chalcopyrite SnBeP2, P antisite on the Sn site, at the chemical potential limit most favorable to the defect by r2SCAN with HSE06 band edges => formation energy in the +1 charge state with the Fermi level at the valence band maximum 0.35 eV, formation energy in the 0 charge state with the Fermi level at the valence band maximum 1.66 eV
Ga1.5As0.5O3 [C2/m], random alloy by DFT (r2SCAN) (remark: The cell didn't keep the structure that is given, since its atoms moved up to 1.1 Å from their sites, so its values are those of a distorted form) => ΔE_mix 65.7 meV per atom, symmetric Margules parameter W 0.876 eV per shared site, crystal density 5.54 g/cm^3, (V − V_Vegard)/V_Vegard -3.8 %
RuTaS4 [Amm2] by r2SCAN+rVV10 => calculated monolayer band gap 0.00 eV
GaS [P-6m2], F on S's site, site 2i at 2/3 1/3 0.15, in the growth that favours it most by r2SCAN+rVV10 with HSE06 band edges => midgap formation energy 1.74 eV
MnY6Ge2S14 [P3], (10-10) slab, terminated by S over S and Y, from the bulk band edges by hybrid DFT (HSE06) => E_vac − E_CBM 3.5 eV
Zr3HfO8 [P1], Zr self-interstitial by r2SCAN with HSE06 band edges (remark: further charges may be stable) => charge-state transition level (4+/2+) referenced to the VBM 3.37 eV, charge-state transition level (4+/2+) under the CBM 2.17 eV, charge-state transition level (2+/+) referenced to the VBM 3.63 eV, charge-state transition level (2+/+) under the CBM 1.91 eV, charge-state transition level (+/0) referenced to the VBM 3.97 eV, charge-state transition level (+/0) under the CBM 1.57 eV
MgHgS2 [P3m1], La on Hg's site by DD-RSH-CAM => charge-state transition level (+/0) referenced to the VBM 2.29 eV, charge-state transition level (+/0) under the CBM 0.02 eV
CaScO5As [C2/c], (11-2) slab, terminated by O over O and O, from the bulk band edges by DFT (r2SCAN) => IP 7.8 eV
AlSr3As3 [Cmce], vacant Al site, at the chemical potential limit most favorable to the defect by r2SCAN+rVV10 with HSE06 band edges (remark: further charges may be stable) => formation energy in the -3 charge state with the Fermi level at the valence band maximum 3.74 eV
potassium lanthanum sulfide [R-3m], Zr substituting for La by r2SCAN+rVV10 with HSE06 band edges (remark: further charges may be stable) => unpaired electron count at charge +1 0.00, unpaired electron count at charge 0 1
AlZn2Ni5 [I4/mmm], (114) slab, terminated by AlZn2Ni5 over AlZn2Ni5 by DFT (r2SCAN) => work function 4.9 eV
ScPdGe [P-62m], (10-10) surface, ending in half a plane of Pd over ScPdGe by DFT (r2SCAN) => work function 4.2 eV
HgMg3S4 [Pmn21], vacant Mg site, Wyckoff position 4b at (0.25, 0.67, 0.0), most favourable chemical potential limit for the defect by r2SCAN with HSE06 band edges (remark: further charges may be stable) => formation energy in the +4 charge state with the Fermi level at the valence band maximum -0.11 eV, formation energy in the +3 charge state with the Fermi level at the valence band maximum -0.11 eV, formation energy in the +2 charge state with the Fermi level at the valence band maximum 0.21 eV, formation energy in the +1 charge state with the Fermi level at the valence band maximum 1.65 eV, formation energy in the 0 charge state with the Fermi level at the valence band maximum 2.61 eV, formation energy in the -1 charge state with the Fermi level at the valence band maximum 3.78 eV
β-gallium oxide [C2/m], pair made of Mg substituting for Ga and the Ga self-interstitial by hybrid DFT (HSE06) => charge-state transition level (2+/0) referenced to the VBM 4.16 eV, charge-state transition level (2+/0) under the CBM 0.02 eV
C10H8Dy2N4O14S [C2/c] by hybrid DFT (HSE06) (remark: 4f levels left out) => calculated monolayer band gap 4.74 eV
vanadium pentoxide [Cc], Li in an interstitial position by r2SCAN with HSE06 band edges (remark: further charges may be stable) => charge-state transition level (+/0) referenced to the VBM 2.62 eV, charge-state transition level (+/0) under the CBM 0.36 eV